Calculated properties

r2SCAN gives Sr₂NiTeO₆ [P1̄, no. 2] a ρ_calc of 6.15 g/cm3, an energy above the convex hull of competing phases of -24 meV atom⁻¹ and an energy of cohesion of 4.89 eV atom⁻¹. Measurements on Sr2NiTeO6 (monoclinic distorted perovskite, C2/m) find a density of 6.15 g/cm³ (X-ray density, X-ray diffraction).
r²SCAN+rVV10 predicts that LaAuZnAs₂ [P3m1, no. 156] has a ρ_calc of 8.16 g/cm3, an energy above the convex hull of competing phases of 48 meV atom⁻¹, an energy of cohesion of 3.97 eV atom⁻¹ and a N(EF) of 0.03 per eV per atom.
r²SCAN+rVV10 predicts that Ho₂GaTe [Cmcm, no. 63] has a ρ_calc of 8.60 g/cm3, an energy above the convex hull of competing phases of -3 meV atom⁻¹ and a N(EF) of 0.60 per eV per atom.
r2SCAN gives Ba5Bi3 [P63/mcm] a ρ_calc of 6.03 g/cm3, an energy above the convex hull of competing phases of -37 meV atom⁻¹ and an energy of cohesion of 3.28 eV atom⁻¹. As measured, Ba5Bi3 (P63/mcm) has a density of 6.31 g/cm³ (Mn5Si3 type, X-ray diffraction).
r²SCAN+rVV10 gives AlTe [P6₃/mmc, no. 194] a ρ_calc of 4.09 g/cm3 and an energy of cohesion of 3.56 eV atom⁻¹.
r²SCAN+U gives LiLa₃MnO₇ [P2₁/m, no. 11] a ρ_calc of 6.58 g/cm3 and an energy above the convex hull of competing phases of -27 meV atom⁻¹.
r²SCAN+rVV10 gives SiSe [C2/m, no. 12] a ρ_calc of 3.39 g/cm3, an energy above the convex hull of competing phases of 99 meV atom⁻¹ and an energy of cohesion of 4.03 eV atom⁻¹.
r²SCAN+U predicts that magnetoplumbite-type LaFe₁₂O₁₉ has a ρ_calc of 5.35 g/cm3 and an energy above the convex hull of competing phases of 24 meV atom⁻¹.